First-principles data

CsScInTe3 [P21/m] | r2SCAN+rVV10 | 3d-projected local density of states at the Fermi level per eV per scandium atom 0.077 | 5s-projected local density of states at the Fermi level per eV per indium atom 0.16 | 5p-projected local density of states at the Fermi level per eV per indium atom 0.17 | 5s-projected local density of states at the Fermi level per eV per tellurium atom 0.003 | 5p-projected local density of states at the Fermi level per eV per tellurium atom 0.46
IrPt3Si4 [Pm] | DFT-r2SCAN | 5d-projected local density of states at the Fermi level per eV per iridium atom 0.27 | 5d-projected local density of states at the Fermi level per eV per platinum atom 0.19 | 3p-projected local density of states at the Fermi level per eV per silicon atom 0.14
CoRhSe4 [P2/m] | r2SCAN+rVV10 | 3d-projected local density of states at the Fermi level per eV per cobalt atom 0.80 | 4d-projected local density of states at the Fermi level per eV per rhodium atom 0.55 | 4p-projected local density of states at the Fermi level per eV per selenium atom 0.63
Pd2RhO6 [P42/mnm] | DFT-r2SCAN | 4d-projected local density of states at the Fermi level per eV per palladium atom 0.52 | 4d-projected local density of states at the Fermi level per eV per rhodium atom 0.69 | 2p-projected local density of states at the Fermi level per eV per oxygen atom 0.23
Hf2NbSn [P4/mmm] | DFT-r2SCAN | 5d-projected local density of states at the Fermi level per eV per hafnium atom 0.58 | 4d-projected local density of states at the Fermi level per eV per niobium atom 0.80 | 5s-projected local density of states at the Fermi level per eV per tin atom 0.016 | 5p-projected local density of states at the Fermi level per eV per tin atom 0.26
CaNiZn2 [Cmcm] | DFT-r2SCAN | 3d-projected local density of states at the Fermi level per eV per calcium atom 0.49 | 3d-projected local density of states at the Fermi level per eV per nickel atom 0.50 | 3d-projected local density of states at the Fermi level per eV per zinc atom 0.009
Li4Cu3O6 [Cm] | DFT-r2SCAN | 3d-projected local density of states at the Fermi level per eV per copper atom 0.28 | 2p-projected local density of states at the Fermi level per eV per oxygen atom 0.20
Ca3Zn2Si4 [C2/m] | DFT-r2SCAN | 3d-projected local density of states at the Fermi level per eV per calcium atom 0.32 | 3d-projected local density of states at the Fermi level per eV per zinc atom 0.005 | 3p-projected local density of states at the Fermi level per eV per silicon atom 0.14
Sc3AuN [Imma] | DFT-r2SCAN | 3d-projected local density of states at the Fermi level per eV per scandium atom 0.96 | 5d-projected local density of states at the Fermi level per eV per gold atom 0.074 | 2p-projected local density of states at the Fermi level per eV per nitrogen atom 0.037
TiVRu [Cmcm] | DFT-r2SCAN | 3d-projected local density of states at the Fermi level per eV per titanium atom 0.31 | 3d-projected local density of states at the Fermi level per eV per vanadium atom 0.50 | 4d-projected local density of states at the Fermi level per eV per ruthenium atom 0.18
MnPd2As [Fm-3m] | DFT-r2SCAN | 3d-projected local density of states at the Fermi level per eV per manganese atom 0.24 | 4d-projected local density of states at the Fermi level per eV per palladium atom 0.26 | 4s-projected local density of states at the Fermi level per eV per arsenic atom 0.066 | 4p-projected local density of states at the Fermi level per eV per arsenic atom 0.50
Fe2Rh3Zn [P4/mmm] | DFT-r2SCAN | 3d-projected local density of states at the Fermi level per eV per iron atom 0.29 | 4d-projected local density of states at the Fermi level per eV per rhodium atom 0.13 | 3d-projected local density of states at the Fermi level per eV per zinc atom 0.006
Ba2AlSnTe5 [Cmc21] | r2SCAN+rVV10 | 5d-projected local density of states at the Fermi level per eV per barium atom 0.11 | 3p-projected local density of states at the Fermi level per eV per aluminum atom 0.065 | 5s-projected local density of states at the Fermi level per eV per tin atom 0.67 | 5p-projected local density of states at the Fermi level per eV per tin atom 0.14 | 5s-projected local density of states at the Fermi level per eV per tellurium atom 0.006 | 5p-projected local density of states at the Fermi level per eV per tellurium atom 0.38
Hf2AuAl [P4/mmm] | DFT-r2SCAN | 5d-projected local density of states at the Fermi level per eV per hafnium atom 1.20 | 5d-projected local density of states at the Fermi level per eV per gold atom 0.13 | 3p-projected local density of states at the Fermi level per eV per aluminum atom 0.16
RhPt6Cu5 [Immm] | DFT-r2SCAN | 4d-projected local density of states at the Fermi level per eV per rhodium atom 2.32 | 5d-projected local density of states at the Fermi level per eV per platinum atom 0.86 | 3d-projected local density of states at the Fermi level per eV per copper atom 0.34
Ni9AlSi2 [P4/mmm] | DFT-r2SCAN | 3d-projected local density of states at the Fermi level per eV per nickel atom 0.77 | 3p-projected local density of states at the Fermi level per eV per aluminum atom 0.053 | 3p-projected local density of states at the Fermi level per eV per silicon atom 0.074
YMg2Sn3 [Cmmm] | DFT-r2SCAN | 4d-projected local density of states at the Fermi level per eV per yttrium atom 0.58 | 5s-projected local density of states at the Fermi level per eV per tin atom 0.076 | 5p-projected local density of states at the Fermi level per eV per tin atom 0.39
Li2BaZn2Si2 [R-3m] | DFT-r2SCAN | 5d-projected local density of states at the Fermi level per eV per barium atom 0.68 | 3d-projected local density of states at the Fermi level per eV per zinc atom 0.012 | 3p-projected local density of states at the Fermi level per eV per silicon atom 0.31
Er5Si4 [P21/c] | DFT-r2SCAN | 5d-projected local density of states at the Fermi level per eV per erbium atom 0.62 | 3p-projected local density of states at the Fermi level per eV per silicon atom 0.14
Nb2FePd [P4/mmm] | DFT-r2SCAN | 4d-projected local density of states at the Fermi level per eV per niobium atom 0.70 | 3d-projected local density of states at the Fermi level per eV per iron atom 0.61 | 4d-projected local density of states at the Fermi level per eV per palladium atom 0.17
ScZrCoCu [F-43m] | DFT-r2SCAN | 3d-projected local density of states at the Fermi level per eV per scandium atom 0.57 | 4d-projected local density of states at the Fermi level per eV per zirconium atom 0.82 | 3d-projected local density of states at the Fermi level per eV per cobalt atom 0.25 | 3d-projected local density of states at the Fermi level per eV per copper atom 0.15
Mn2IrGe [P4/mmm] | DFT-r2SCAN | 3d-projected local density of states at the Fermi level per eV per manganese atom 0.31 | 5d-projected local density of states at the Fermi level per eV per iridium atom 0.37 | 4s-projected local density of states at the Fermi level per eV per germanium atom 0.036 | 4p-projected local density of states at the Fermi level per eV per germanium atom 0.22
MnPd9Sn2 [P4/mmm] | DFT-r2SCAN | 3d-projected local density of states at the Fermi level per eV per manganese atom 0.20 | 4d-projected local density of states at the Fermi level per eV per palladium atom 0.57 | 5s-projected local density of states at the Fermi level per eV per tin atom 0.096 | 5p-projected local density of states at the Fermi level per eV per tin atom 0.21
CaAgBi2 [P4/nmm] | r2SCAN+rVV10 | 3d-projected local density of states at the Fermi level per eV per calcium atom 0.29 | 4d-projected local density of states at the Fermi level per eV per silver atom 0.078 | 6s-projected local density of states at the Fermi level per eV per bismuth atom 0.021 | 6p-projected local density of states at the Fermi level per eV per bismuth atom 0.62